First-principles data

| Compound | Symmetry | System | Theory | Remark | Result | expt. |
|---|---|---|---|---|---|---|
| rutile-structured TiO2 with 2 aluminum substituted for titanium and 1 missing oxygen atom per 8 formula units | - | lowest-energy configuration found, (110) film under 0% biaxial strain, space group Cm | DD-PBE0 on r²SCAN+rVV10 geometries | not checked against measurements | calculated E_gap 3.78 eV | - |
| wz-AlN with a cation-site In concentration of 8.33% | - | fully relaxed, one Al44In4N48 SQS, uniform switching through the layered hexagonal (P6_3/mmc) structure | HSE06 on r²SCAN+rVV10 geometries | - | calculated E_gap (at the transition state) 4.05 eV | - |
| rutile TiO2 | - | epitaxial (001) film with 25% of the strain needed to match WO2, I-4 symmetry | DD-PBE0 on r²SCAN+rVV10 geometries | not checked against measurements; its symmetry isn't settled | calculated E_gap 3.11 eV | - |
| GaN, layered hexagonal, buckling suppressed by constraint, B dopant on 4.17% of cation sites | - | in-plane lattice fixed to that of wurtzite (0001) at -1% biaxial strain, one Ga46B2N48 special quasirandom structure | HSE06 on r²SCAN+rVV10 geometries | this method missed its lab check | calculated E_gap (counting any defect levels) 3.58 eV | - |
| polar orthorhombic (Pca21) Hf0.5Zr0.5O2 with Ga on 6.25% of the cation sites and compensating vacancies on 1.56% of the O sites | - | uniform switching with polar-spacer interchange, (111) film, ε_biax = -1%, one quasirandom Hf15Zr15Ga2O63 cell | HSE06 on r²SCAN+rVV10 geometries | - | calculated E_gap (at the transition state) 5.21 eV | - |
| tetragonal Hf0.5Zr0.5O2 (P42/nmc) whose cation sites are 3.12% Y and 3.12% Ga and whose O sites are 1.56% vacant for charge compensation | - | unstressed, disorder represented by a single Hf15Zr15YGaO63 quasirandom cell | r²SCAN+rVV10 | not checked against measurements; the tetragonal cell is distorted, and is tetragonal only on average | calculated E_gap (counting any defect levels) 4.62 eV | - |
| polar orthorhombic (Pca21) Hf0.5Zr0.5O2 | - | (001) film at -2% biaxial strain, one quasi-random Hf16Zr16O64 cell, uniform polarization reversal with the polar and spacer layers swapping roles | HSE06 on r²SCAN+rVV10 geometries | - | calculated E_gap (at the transition state) 6.01 eV | - |
| (Ca, Si)-codoped w-AlN with Ca on 8.33% and Si on 8.33% of cation sites | - | (0001)-oriented film at +2% epitaxial strain, biaxial, one Al40Ca4Si4N48 special quasirandom structure, uniform switching through the hexagonal layered (h-BN-type) phase | HSE06 on r²SCAN+rVV10 geometries | - | calculated E_gap (at the transition state) 4.23 eV | - |
| rutile TiO2 supercell (8 formula units) with 1 Al substituting for Ti and 1 F for O | - | film orientation: (101), in-plane lattice: clamped to IrO2, space group: P1, configuration: lowest in energy found | PBEsol | not checked against measurements; for one orientation of the dopants | calculated E_gap 2.10 eV | - |
| tetragonal ZrO2 (P42/nmc) whose cation sites are 3.12% Ga and 3.12% Sc and whose O sites are 1.56% vacant for charge compensation | - | unstressed, disorder represented by a single Zr30GaScO63 quasirandom cell | r2SCAN | not checked against measurements | calculated E_gap (counting any defect levels) 4.50 eV | - |
| P42/nmc tetragonal HfO2, Y on 6.25% of cation sites, compensating O vacancies on 1.56% of O sites | - | in-plane cell vectors of the polar phase's (111) plane scaled by +3% biaxial strain, own orientation of lowest energy, one special quasi-random Hf30Y2O63 cell | HSE06 on r²SCAN+rVV10 geometries | not checked against measurements; the tetragonal cell is distorted, and is tetragonal only on average | calculated E_gap (counting any defect levels) 5.89 eV | - |
| o-ZrO2 (Pca2₁, polar) | - | (101) film, biaxial in-plane strain of +3% | r2SCAN | not checked against measurements | calculated E_gap 4.34 eV | - |
| AlN, layered hexagonal, buckling suppressed by constraint, Sc dopant on 16.7% of cation sites | - | in-plane lattice fixed to that of wurtzite (0001) at 0% biaxial strain, one Al40Sc8N48 special quasirandom structure | HSE06 on r²SCAN+rVV10 geometries | this method missed its lab check | calculated E_gap (counting any defect levels) 3.20 eV | - |
| tetragonal Hf0.5Zr0.5O2 (P42/nmc) whose cation sites are 6.25% La and 6.25% Al and whose O sites are 3.12% vacant for charge compensation | - | unstressed, disorder represented by a single Hf14Zr14La2Al2O62 quasirandom cell | HSE06 on r²SCAN+rVV10 geometries | not checked against measurements; the tetragonal cell is distorted, and is tetragonal only on average | calculated E_gap (counting any defect levels) 5.55 eV | - |
| Ca4Hf3O10 | P21/c | - | HSE06 on r²SCAN+rVV10 geometries | the Ruddlesden-Popper cell can't hold tilts that may lower it | calculated E_gap 6.26 eV | - |
| Mg-doped orthorhombic Pbcn HfO2 with 3.12% of cation sites doped and charge-compensating O vacancies on 1.56% of O sites | - | in-plane cell vectors of the polar phase's (111) plane scaled by +3% biaxial strain, own orientation of lowest energy, one special quasi-random Hf31MgO63 cell | HSE06 on r²SCAN+rVV10 geometries | not checked against measurements | calculated E_gap (counting any defect levels) 5.66 eV | - |
| B1-SrO/B1-BaO (110) superlattice | - | 2 and 1 cation planes in turn, stress-free, space group Immm | HSE06 on r²SCAN+rVV10 geometries | not checked against measurements | calculated E_gap 3.93 eV | - |
| perovskite SrTiO3 with 1 Zr for Ti in 4 formula units | - | (110) film clamped to the lattice of SrRuO3, space group P1 | HSE06 on r²SCAN+rVV10 geometries | not checked against measurements; for one orientation of the dopants | calculated E_gap 3.84 eV | - |
| polar orthorhombic (Pca21) ZrO2 with Sc on 6.25% of the cation sites and compensating vacancies on 1.56% of the O sites | - | (001) growth plane, +2% biaxial strain, disorder represented by a single quasi-random Zr30Sc2O63 supercell | r²SCAN+rVV10 | not checked against measurements | calculated E_gap (counting any defect levels) 3.78 eV | - |
| m-HfO2 (P21/c) with 50 cat.% Zr filling consecutive cation layers one by one along the polar phase's a axis | - | relaxed lattice, Hf16Zr16O64 simulation cell | PBEsol | - | calculated E_gap (counting any defect levels) 3.63 eV | - |
| rutile TiO2 with 2 Zn for Ti and 2 O vacancies in 8 formula units | - | lowest arrangement found, stress-free, space group P1 | HSE06 on r²SCAN+rVV10 geometries | not checked against measurements; the rutile cell is probably only metastable | calculated E_gap 4.11 eV | - |
| orthorhombic perovskite LaGaO3 | - | - | HSE06 on r²SCAN+rVV10 geometries | - | calculated E_gap 5.50 eV | band gap 4.4 eV (orthorhombic perovskite) |
| wurtzite BaO | - | space group P63/mmc, zero stress | HSE06 on r²SCAN+rVV10 geometries | not checked against measurements; the wurtzite cell's phonons weren't tested | calculated E_gap 3.51 eV | - |
| wz-Al0.67Sc0.33N with a cation-site La concentration of 16.7% | - | (0001) growth plane, -2% biaxial strain, disorder represented by a single quasi-random Al24Sc16La8N48 supercell | HSE06 on r²SCAN+rVV10 geometries | this method missed its lab check | calculated E_gap (counting any defect levels) 3.31 eV | - |
| ZrO2 with the monoclinic P21/c structure, Ca acceptors on 3.12% of the cation sublattice, O-site vacancies (1.56%) providing charge compensation | - | in-plane cell vectors of the polar phase's (001) plane scaled by 0% biaxial strain, own orientation of lowest energy, one special quasi-random Zr31CaO63 cell | LDA | not checked against measurements | calculated E_gap (counting any defect levels) 3.65 eV | - |
| anatase cell of 12 TiO2 units in which aluminum replaces 4 of the titanium atoms and 2 oxygen atoms are missing | - | one SQS supercell relaxed to zero stress, P1 symmetry | HSE06 on r²SCAN+rVV10 geometries | not checked against measurements | calculated E_gap 4.76 eV | - |
| P42/nmc tetragonal Hf0.5Zr0.5O2, Zn on 6.25% of cation sites, compensating O vacancies on 3.12% of O sites | - | unstressed, disorder represented by a single Hf15Zr15Zn2O62 quasirandom cell | HSE06 on r²SCAN+rVV10 geometries | not checked against measurements | calculated E_gap (counting any defect levels) 5.66 eV | - |
| P42/nmc tetragonal HfO2 containing 18.8% germanium on the metal sites | - | unstressed, disorder represented by a single Hf26Ge6O64 quasirandom cell | HSE06 on r²SCAN+rVV10 geometries | not checked against measurements; the tetragonal cell is distorted, and is tetragonal only on average | calculated E_gap (counting any defect levels) 5.42 eV | - |
| rutile-type TiO2 with 3 Si substituted for Ti per 8 formula units | - | stress-free P-1 structure, one SQS configuration | DD-PBE0 on r²SCAN+rVV10 geometries | not checked against measurements; functionals give different space groups | calculated E_gap 3.40 eV | - |
| 1L-SnSe in the SnS-type phase | - | structural relaxation initialized in a polar state | r²SCAN+rVV10 | not checked against measurements | calculated E_gap 1.38 eV | - |
| P42/nmc tetragonal Hf0.5Zr0.5O2, Cr on 6.25% of cation sites, compensating O vacancies on 1.56% of O sites | - | unstressed, disorder represented by a single Hf15Zr15Cr2O63 quasirandom cell | HSE06 | not checked against measurements; the tetragonal cell is distorted, and is tetragonal only on average | calculated E_gap (counting any defect levels) 4.07 eV | - |
| Pt3I8 | P41212 | - | optB88-vdW//rev-vdW-DF2 | on a k-mesh that can miss the band edges | calculated E_gap 0.64 eV | - |